Computed values

Rh2MnSi [Fm-3m] was studied in r²SCAN, where its total magnetic moment per atom equals 1.2 Bohr magnetons per atom. Within GGA-PBE, Li$_{2}$FeCrO$_{4}$ [No. 15] is found to have a total magnetic moment per atom of 0.0 Bohr magnetons per atom. KCuMnF$_{6}$ [No. 15] was studied in r²SCAN (remark: the magnetic order is undecided), where its total magnetic moment per atom equals 0.0 Bohr magnetons per atom. Within r²SCAN+U, Ca3Fe2O5Cl2 [I4/mmm] is found to have a total magnetic moment per atom of 0.0 Bohr magnetons per atom. HfAl$_{4}$C$_{4}$ [No. 164] was studied in r²SCAN, where its total magnetic moment per atom equals 0.0 Bohr magnetons per atom. ScRh3B [P4/m] was studied in GGA-PBEsol, where its total magnetic moment per atom equals 0.0 Bohr magnetons per atom. Within r²SCAN+rVV10, Sr$_{2}$ScO$_{3}$F [No. 129] is found to have a total magnetic moment per atom of 0.0 Bohr magnetons per atom. Within r²SCAN+rVV10, SrF$_{2}$ (strontium fluoride) [No. 189] is found to have a total magnetic moment per atom of 0.0 Bohr magnetons per atom. Within r²SCAN+U, LiMn$_{2}$Cl$_{6}$ [No. 15] is found to have a total magnetic moment per atom of 1.0 Bohr magnetons per atom. Within r²SCAN, Li2AlGe [F-43m] is found to have a total magnetic moment per atom of 0.0 Bohr magnetons per atom. Cd$_{3}$Si$_{13}$P$_{12}$Cl$_{10}$ [No. 157] was studied in r²SCAN, where its total magnetic moment per atom equals 0.0 Bohr magnetons per atom. Cs2InGaBr6 [Fm-3m] was studied in rev-vdW-DF2, where its total magnetic moment per atom equals 0.0 Bohr magnetons per atom. Ba$_{2}$ZrTiO$_{6}$ [No. 225] was studied in r²SCANh, where its total magnetic moment per atom equals 0.0 Bohr magnetons per atom. SrNi3O6 [R3] was studied in r²SCAN+rVV10, where its total magnetic moment per atom equals 0.0 Bohr magnetons per atom. KV$_{3}$Te$_{3}$ [No. 2] was studied in r²SCAN, where its total magnetic moment per atom equals 0.0 Bohr magnetons per atom. Na$_{2}$AgSbS$_{4}$ [No. 111] was studied in r²SCAN, where its total magnetic moment per atom equals 0.0 Bohr magnetons per atom. Within HSE, La2ScAlO6 [R-3] is found to have a total magnetic moment per atom of 0.0 Bohr magnetons per atom. KInBr2 [P4/mmm] was studied in r²SCAN, where its total magnetic moment per atom equals 0.0 Bohr magnetons per atom. Ni$_{9}$Sn [No. 65] was studied in r²SCAN (remark: the magnetic order is undecided), where its total magnetic moment per atom equals 0.5 Bohr magnetons per atom. Within r²SCAN+rVV10, KCuThS$_{3}$ [No. 63] is found to have a total magnetic moment per atom of 0.0 Bohr magnetons per atom. trirutile iron(II) tantalate was studied in r²SCAN, where its total magnetic moment per atom equals 0.0 Bohr magnetons per atom. Within r²SCAN, TiRuBe$_{2}$ [No. 225] is found to have a total magnetic moment per atom of 0.0 Bohr magnetons per atom. Within r²SCAN, Nb$_{2}$CAs MAX phase [No. 194] is found to have a total magnetic moment per atom of 0.0 Bohr magnetons per atom. KC4N3 [P-1] was studied in r²SCAN, where its total magnetic moment per atom equals 0.0 Bohr magnetons per atom.